{"compound": "BaCaSn", "space_group": "Pnma, No. 62", "system": "(001)-oriented surface, film 9.6 angstroms in thickness", "method": "PBEsol+D3(BJ)", "calculated Eg (direct) [eV]": 0.606}
{"compound": "Zr3Te", "space_group": "P4/mmm", "system": "Se substituting for Te, 1 in 8", "method": "r²SCAN", "DOS near EF (about ±0.4 eV) [states/eV per atom]": 0.832}
{"compound": "CaInZn", "space_group": "P31m, No. 157", "system": "neutral V_In (next to 6 Ca and 3 Zn), vs. pure elements, 27 atoms/cell", "method": "r²SCAN+rVV10", "formation energy [eV]": 0.8}
{"compound": "Co2Cu5", "space_group": "Immm, No. 71", "system": "(100)-oriented surface, film 4.9 angstroms in thickness", "method": "r²SCAN", "calculated band gap Eg [eV]": 0.0}
{"compound": "CaRuSn", "space_group": "P4/nmm, No. 129", "method": "r²SCAN+rVV10", "DOS near EF (about ±0.2 eV) [states/eV per atom]": 0.354}
{"compound": "rubidium hexafluorohafnate(IV) (Rb2HfF6)", "space_group": "P-3m1, No. 164", "system": "(11-20)-oriented surface, film 9.1 angstroms in thickness", "method": "GGA-PBEsol", "IP [eV]": 8.2}
{"compound": "D03 trimanganese silicide", "system": "Rh_Si, 1/8 substitution", "method": "r²SCAN", "cell length a [Å]": 5.824, "average bond length at the dopant site (8 nearest neighbors) [Å]": 2.546, "volume change per atom [%]": 14.34}
{"compound": "Ga2NP", "space_group": "P-4m2, No. 115", "method": "r²SCAN", "cell length a [Å]": 3.555, "length of lattice vector c [Å]": 9.723}
{"compound": "IrNiO6Ra2", "space_group": "Fm-3m, No. 225", "system": "neutral V_O, supercell size: 30 atoms", "method": "HSE", "calculated widest gap in the density of states around EF [eV]": 0.504, "calculated HOMO-LUMO gap [eV]": 0.222, "cell spin magnetic moment [Bohr magnetons]": 13, "largest local magnetic moment (spin contribution) [Bohr magnetons]": 1.793}
{"compound": "ordered CaIrGe0.5Si0.5", "space_group": "P4mm, No. 99", "system": "neutral H_i, vs. pure elements, 24 atoms/cell", "method": "vdW-DF2", "remark": "doubtful: it includes the strain energy of another functional's geometry", "formation energy [eV]": -0.6}
{"compound": "N6YZr5", "space_group": "C2/m, No. 12", "system": "(010)-oriented surface, film 9.7 angstroms in thickness", "method": "LDA", "remark": "doubtful: it includes the strain energy of another functional's geometry", "surface energy γ [J/m2]": 3.2}
{"compound": "Co3Cu5", "space_group": "R-3m, No. 166", "method": "MACE-MPA-0 (machine-learned potential)", "cell volume per atom [Å3/atom]": 12}
{"compound": "YNiGa", "space_group": "Pnma", "method": "v2-sregTM", "DOS near EF (about ±0.4 eV) [states/eV per atom]": 0.694}
{"compound": "ordered LaCd0.5Zn0.5AsO", "space_group": "P-4m2, No. 115", "method": "BEEF-vdW", "calculated widest gap in the density of states around EF [eV]": 0.906, "calculated HOMO-LUMO gap [eV]": 0.906}
{"compound": "ordered AlAs0.25Sb0.75", "space_group": "P3m1, No. 156", "system": "(11-20)-oriented surface, film 6.4 angstroms in thickness", "method": "HSEsol", "calculated Eg (direct) [eV]": 1.212}
{"compound": "ordered K0.5Na0.5SrBr3", "space_group": "R3, No. 146", "system": "neutral V_Br (site 1 of 2), vs. pure elements, 30 atoms/cell", "method": "r²SCAN+rVV10", "formation energy [eV]": 4.7}
{"compound": "Mg8Pd2Sn3", "space_group": "Cmmm, No. 65", "system": "(100)-oriented surface, film 8.7 angstroms in thickness", "method": "optB86b-vdW", "remark": "doubtful: it includes the strain energy of another functional's geometry", "surface energy γ [J/m2]": 0.7}
{"compound": "Cl6KRb2Rh", "space_group": "P-3m1, No. 164", "system": "(11-20)-oriented surface, film 10.5 angstroms in thickness", "method": "r²SCAN", "IP [eV]": 5.9}
{"compound": "Nb2W2Mo", "space_group": "Fmm2", "system": "(010) surface, 4.5 Å film", "method": "r²SCAN", "surface energy γ [J/m2]": 2.9}
{"compound": "Cs6Fe2O5", "space_group": "Cm, No. 8", "system": "Cr_Fe (site 1 of 2), 1/4 substitution", "method": "GGA-PBEsol", "cell length a [Å]": 7.396, "cell parameter along the b axis [Å]": 12.04, "length of lattice vector c [Å]": 7.273, "average bond length at the dopant site (3 nearest neighbors) [Å]": 1.751, "volume change per atom [%]": 0.518}
{"compound": "rhombohedral BaBiO3", "space_group": "R-3", "system": "Ir substituting for Bi (site 2 of 2), 1 in 8", "method": "BEEF-vdW", "cell spin magnetic moment [Bohr magnetons]": 2, "largest local magnetic moment (spin contribution) [Bohr magnetons]": 1.179}
{"compound": "BrI2Na3", "space_group": "Immm, No. 71", "system": "(100)-oriented surface, film 11.0 angstroms in thickness", "method": "GGA-PBEsol", "IP [eV]": 5.6}
{"compound": "Al3GaGe2W3", "space_group": "C2, No. 5", "system": "(001)-oriented surface, film 13.3 angstroms in thickness", "method": "r²SCAN", "electron work function [eV]": 4.4}
{"compound": "roquesite (copper indium disulfide)", "system": "Sb_In, 1/8 substitution", "method": "GGA-PBEsol", "calculated HOMO-LUMO gap [eV]": 0.096, "calculated widest gap in the density of states around EF [eV]": 0.233, "experimental value": "undoped CuInS2 (chalcopyrite, I-42d): band gap 1.5 eV"}
{"compound": "Co8NbTi6V", "space_group": "I4/mmm, No. 139", "method": "PET-OMat-S (machine-learned potential)", "compression modulus [GPa]": 156}
{"compound": "Al2Cu", "system": "(010) film, about 8 Å thick ({110} on the underlying cubic axes)", "method": "GGA-PBEsol", "calculated band gap Eg [eV]": 0.0}
{"compound": "Pt2TiZn2", "space_group": "C2/m, No. 12", "system": "(001)-oriented surface, film 8.8 angstroms in thickness", "method": "LDA", "calculated band gap Eg [eV]": 0.0}
{"compound": "CrIn2O6Sc", "space_group": "R3, No. 146", "method": "B3PW91", "calculated band gap Eg [eV]": 3.7}
{"compound": "FeIr5", "space_group": "Cm, No. 8", "system": "(010)-oriented surface, film 4.1 angstroms in thickness", "method": "HSE", "DOS near EF (about ±0.2 eV) [states/eV per atom]": 0.527, "spin polarisation near the Fermi level [%]": 12.64, "largest local magnetic moment (spin contribution) [Bohr magnetons]": 3.660}
{"compound": "AlCoCu4Ru2", "space_group": "R3m, No. 160", "system": "Mn_Ru (next to 3 Al, 1 Co, 7 Cu and 3 Ru), 1/8 substitution", "method": "PBEsol+DMFT", "maximum long-time d-shell magnetic moment in the paramagnetic phase [Bohr magnetons]": 3.412, "maximum instantaneous local moment of a d shell [Bohr magnetons]": 3.582}
{"compound": "indium gallium zinc oxide (InGaZnO4)", "space_group": "R3m, No. 160", "system": "Re_Ga, 1/4 substitution", "method": "r²SCAN+D3(BJ)-ATM", "energy of substitution [eV]": 4.6}
{"compound": "Hf2MnRh", "space_group": "P4/mmm, No. 123", "system": "(110)-oriented surface, film 11.2 angstroms in thickness", "method": "optB88-vdW", "magnetic moment per atom [μ_B/atom]": 0.2}